## Zr2Cu2In (P42/mnm), neutral Zr vacancy, site 4g at 0.31 0.69 0, Zr-rich
r²SCAN results
unrelaxed defect formation energy: 2.90 eV
ΔM_net: -2.4 μB

## Ti3HfP2 (I4mm), neutral vacancy on the Ti sublattice, 4b lattice site, (x, y, z) = (0, 0.5, 0.18), Ti-rich chemical potential limit
r²SCAN results
unrelaxed defect formation energy: 1.72 eV

## åkermanite-type CuSr2Si2O7, neutral vacancy on the Si sublattice, silicon chemical potential at its upper limit
r²SCAN results
unrelaxed defect formation energy: 14.68 eV
ΔM_net: 2 μB

## MgBa2P2 (Cmc21), neutral vacancy on the Ba sublattice, under Ba-rich growth conditions, 4a site at x = 0, y = 0.04, z = 0
r2SCAN+rVV10 results
unrelaxed defect formation energy: 5.29 eV
ΔM_net: 0.0 μB

## AuSnTe (P213), neutral Au vacancy, Au-rich
r2SCAN+rVV10 results
unrelaxed defect formation energy: 1.18 eV

## KVH2P2O6 (Cmc21), neutral vacancy on the H sublattice, under H-rich growth conditions, 4a site at x = 0, y = 0.17, z = 0.55
r2SCAN+U results
unrelaxed defect formation energy: 1.71 eV
ΔM_net: 1 μB

## Ho4DySm3 (Pmn21), neutral vacancy on the Ho sublattice, 4b lattice site, (x, y, z) = (0.25, 0.62, 0.34), Ho-rich chemical potential limit
r²SCAN results
unrelaxed defect formation energy: 2.13 eV
ΔM_tot (excluding 4f moments): -2.6 μB

## GdTaO4 (P2/c), neutral Gd vacancy, Gd-rich
r²SCAN results
unrelaxed defect formation energy: 16.71 eV
ΔM_net: 6 μB

## hexagonal WN (P-6m2), neutral vacancy on the N sublattice, nitrogen chemical potential at its upper limit
r²SCAN results
unrelaxed defect formation energy: -0.17 eV
ΔM_net: 0.0 μB

## GaCr3N (P-4m2), neutral vacancy on the Ga sublattice, gallium chemical potential at its upper limit
r²SCAN results
unrelaxed defect formation energy: 1.83 eV
ΔM_net: 0.0 μB

## Ti3HfN4 (Pm-3m), neutral vacancy on the Ti sublattice, titanium chemical potential at its upper limit
r²SCAN results
unrelaxed defect formation energy: 3.46 eV
ΔM_net: 0.0 μB

## Cr4ZnAgSe8 (F-43m), neutral vacancy on the Ag sublattice, silver chemical potential at its upper limit
r²SCAN results
unrelaxed defect formation energy: 1.05 eV
ΔM_net: -1 μB

## AlZn2O2N (Cmc21), neutral vacancy on the Zn sublattice, zinc chemical potential at its upper limit
r²SCAN results
unrelaxed defect formation energy: 5.87 eV
ΔM_net: 2 μB

## ZrGa2-type Al2Ti, neutral vacancy on the Al sublattice, under Al-rich growth conditions, 2a site at x = 0, y = 0, z = 0
r²SCAN results
unrelaxed defect formation energy: 2.12 eV
ΔM_net: 0.0 μB

## RbZn4B3O9 (P2/c), neutral vacancy on the Zn sublattice, Wyckoff position 4g (0.49, 0.15, 0.12), Zn-rich limit
r²SCAN results
unrelaxed defect formation energy: 6.74 eV
ΔM_net: 2 μB

## Sb2AsS2 (C2/m), neutral vacancy on the S sublattice, Wyckoff position 4i (0.4, 0, 0.07), S-rich limit
r2SCAN+rVV10 results
unrelaxed defect formation energy: 1.97 eV
ΔM_net: 0.0 μB

## AgCd2AlSe4 (I-42m), neutral Cd vacancy, Cd-rich
r2SCAN+rVV10 results
unrelaxed defect formation energy: 3.65 eV
ΔM_net: 1.9 μB

## ilmenite-type VCuO3 (R-3), neutral vacancy on the Cu sublattice, copper chemical potential at its upper limit
r²SCAN results
unrelaxed defect formation energy: 0.93 eV
ΔM_net: 1 μB

## BiLaO4 (C2/c), neutral vacancy on the Bi sublattice, bismuth chemical potential at its upper limit
r²SCAN results
unrelaxed defect formation energy: 11.23 eV
ΔM_net: 1 μB

## Pd9Mn7 (I4/mmm), neutral vacancy on the Mn sublattice, under Mn-rich growth conditions, 2a site at x = 0, y = 0, z = 0
r²SCAN results
unrelaxed defect formation energy: 2.28 eV
ΔM_net: 4.6 μB

## InTlFr2F6 (Fm-3m), neutral vacancy on the F sublattice, fluorine chemical potential at its upper limit
r²SCAN results
unrelaxed defect formation energy: 5.47 eV
ΔM_net: 1 μB

## SnMoO4 (I41md), neutral Mo vacancy, Mo-rich
r²SCAN results
unrelaxed defect formation energy: 8.07 eV
ΔM_net: -6 μB

## CuPrSi (P63/mmc), neutral vacancy on the Si sublattice, silicon chemical potential at its upper limit
r²SCAN results
unrelaxed defect formation energy: 2.81 eV
ΔM_tot (excluding 4f moments): 0.0 μB

## HfBaN2 (P4/nmm), neutral vacancy on the N sublattice, N-rich growth conditions, 2c site at fractional coordinates (0.25, 0.25, 0.68)
r²SCAN results
unrelaxed defect formation energy: 4.03 eV

## CoErC2 (Amm2), neutral vacancy on the Er sublattice, erbium chemical potential at its upper limit
r²SCAN results
unrelaxed defect formation energy: 5.39 eV
ΔM_tot (excluding 4f moments): 0.0 μB

## TaPNCl7 (P21/c), neutral vacancy on the Ta sublattice, tantalum chemical potential at its upper limit
r2SCAN+rVV10 results
unrelaxed defect formation energy: 15.12 eV
ΔM_net: 1 μB

## Mo3B2 (P4/mbm), neutral vacancy on the Mo sublattice, under Mo-rich growth conditions, 2a site at x = 0, y = 0, z = 0
r²SCAN results
unrelaxed defect formation energy: 1.67 eV
ΔM_net: 0.0 μB

## Ba3Al2Sn2 (Immm), neutral Ba vacancy, site 4j at 0.5 0 0.18, Ba-rich
r²SCAN results
unrelaxed defect formation energy: 2.53 eV

## AlB2-type MnB2 (P6/mmm), neutral vacancy on the B sublattice, boron chemical potential at its upper limit
r²SCAN results
unrelaxed defect formation energy: 1.39 eV
ΔM_net: 0.0 μB

## Rb2Cu(H2P2O7)2·2H2O (P-1), neutral vacancy on the P sublattice, Wyckoff position 2i (0.25, 0.69, 0.76), P-rich limit
r²SCAN results
unrelaxed defect formation energy: 15.95 eV
ΔM_net: -1 μB

## AlGd3C (Pm-3m), neutral vacancy on the Al sublattice, aluminum chemical potential at its upper limit
r²SCAN results
unrelaxed defect formation energy: 2.80 eV
ΔM_net: 0.7 μB

## 6H-ZnS, neutral vacancy on the Zn sublattice, Wyckoff position 2b at (1/3, 2/3, 0.83), in the Zn-rich limit
r²SCAN results
unrelaxed defect formation energy: 4.80 eV